Calculations on a La_Sc center in 3R-ScCuO2 (substituted fraction x = 1/13) with vdW-DF3-opt2 (remark: doubtful: it includes the strain energy of another functional's geometry) yield an energy of substitution of 1.35 eV.
With LDA, we obtain for CaMgIn (Pnma) (remark: doubtful: it includes the strain energy of another functional's geometry) an E_form of -0.38 eV/atom.
With PBEsol, we obtain for a (100)-oriented surface of tetragonal BaNiAuP (P4/nmm) (3.9 Å thick film) an ionization energy of 4.56 eV.
Calculations on ScCo2ZnGe2 (P-3m1) with HSE06 (remark: doubtful: it includes the strain energy of another functional's geometry) yield an E_form of -0.22 eV/atom.
With rVV10, we obtain for Bi substituting for Pt (site 4 of 4) in VPt4S3Se7 (Cm) (25% Bi) a near-Fermi-level density of states (DOS, window half-width ≈ 0.4 eV) of 0.487 states/eV per atom, a DOS spin polarization near EF of 33.90 %, a net μ_spin per cell of 1.27 Bohr magnetons and a largest local spin magnetic moment μ_spin of 1.366 Bohr magnetons.
With vdW-DF3-opt1, we obtain for a thin film exposing the (110) face of Ru4RhAl5 (~9 Å thick ({310} of the parent cubic lattice), outermost Al replaced by Pt) a near-Fermi-level density of states (DOS, window half-width ≈ 0.2 eV) of 1.020 states/eV per atom.
Calculations on a V_Ni^{×} center (site 4 of 4) in monoclinic MgZr3Ni8 (Cm) (36-atom supercell, referenced to the pure elements) with r2SCAN+rVV10 yield a formation enthalpy of 2.46 eV.
Calculations on a Nb_W^{×} center in tetragonal NbW (P4/nmm) (calculated in a cell of 32 atoms) with r2SCAN+SOC yield a near-Fermi-level density of states (DOS, window half-width ≈ 0.4 eV) of 0.714 states/eV per atom.
Calculations on a (100)-oriented surface of tetragonal SrMoNiP2 (I-4m2) (3.9 Å thick film) with HISS (remark: doubtful: differences from other cells or methods may come from unequal k-meshes, smearings or other settings) yield a largest local spin magnetic moment μ_spin of 1.611 Bohr magnetons.
Calculations on an I_Te center in monoclinic Hg3STe2 (C2) (substituted fraction x = 1/8) with r2SCAN+D4 yield an energy of substitution of 0.18 eV.
Calculations on a (101)-oriented surface of D1a MoNi4 (11.9 Å thick film) with HSE06 yield a near-Fermi-level density of states (DOS, window half-width ≈ 0.2 eV) of 0.534 states/eV per atom.
Calculations on monoclinic Ac2Cu2O5 (C2/m) with HSE06 (remark: doubtful: it includes the strain energy of another functional's geometry) yield an E_form of -2.10 eV/atom.
Calculations on a (110)-oriented surface of tetragonal Y3ScIn4 (P4/mmm) (5.1 Å thick film) with r2SCAN yield a mean nearest-neighbour distance of 3.193 Å, a film thickness t from the outermost nuclear positions of 3.023 Å and a shortest nearest-neighbor distance of 3.091 Å.
With WC, we obtain for a (100)-oriented surface of tetragonal MgTl2SiTe4 (I-42m) (16.7 Å thick film) an electron affinity (EA) of 4.69 eV.
With LDA, we obtain for a V_Co^{×} center in trigonal Ru2CoNi3Al6 (P3m1) (calculated in a cell of 48 atoms) a near-Fermi-level density of states (DOS, window half-width ≈ 0.4 eV) of 0.489 states/eV per atom.
Calculations on a Ta_W^{×} center in trigonal Ta2WMoC4 (P3m1) (32-atom supercell, referenced to the pure elements) with r2SCAN+D3(BJ)-ATM+SOC (remark: doubtful: it includes the strain energy of another functional's geometry) yield a formation enthalpy of -0.15 eV.
With SOGGA, we obtain for tetragonal HfZr4Zn (P4/mmm) (remark: doubtful: it includes the strain energy of another functional's geometry) an E_form of -0.05 eV/atom.
With r2SCAN, we obtain for K substituting for Ca in CaF2 (Fm-3m) (25% K) a net μ_spin per cell of 1 Bohr magnetons and a largest local spin magnetic moment μ_spin of 0.129 Bohr magnetons.
With OFR2, we obtain for a V_B^{×} center (site 5 of 6) in trigonal B3P2Sb (P3m1) (calculated in a cell of 48 atoms) (remark: doubtful) a net μ_spin per cell of 0.250 Bohr magnetons and a largest local spin magnetic moment μ_spin of 0.061 Bohr magnetons.
With LDA, we obtain for a V_Zn^{×} center (site 1 of 3) in orthorhombic CdHg3Zn4Te8 (Pmm2) (calculated in a cell of 32 atoms) a calculated widest DOS gap near the Fermi level EF of 0.304 eV and a calculated HOMO-LUMO gap of 0.000 eV.
Calculations on a Nb_Sc center in tetragonal ScB4 (P4/mbm) (substituted fraction x = 1/8) with r2SCAN+D3(BJ)-ATM yield a near-Fermi-level density of states (DOS, window half-width ≈ 0.4 eV) of 0.143 states/eV per atom.
Calculations on a (010)-oriented surface of monoclinic Al3B2P4As (Cm) (5.3 Å thick film) with LDA (remark: doubtful: it includes the strain energy of another functional's geometry) yield a surface energy γ of 1.18 J/m2.
With GFN1-xTB (tight binding), we obtain for monoclinic NbTi5O12 (C2/m) a near-Fermi-level density of states (DOS, window half-width ≈ 0.4 eV) of 0.546 states/eV per atom.
With r2SCAN, we obtain for the (110) surface of MgZrPdZn (F-43m) (4.6 Å film) a near-Fermi-level density of states (DOS, window half-width ≈ 0.2 eV) of 0.608 states/eV per atom.